compound; space group; system; functional; density of electronic states g(E) within roughly 0.4 eV on either side of the Fermi level [states/eV per atom]
hafnium titanium germanide (HfTi2Ge2); P4/mbm, tetragonal; neutral C_i defect, 30 atoms per supercell; HISS; 0.425
lithium calcium silicide (LiCaSi2); Pnma, orthorhombic; Mg_Li defect, x_Mg = 12.5%; LAK; 0.243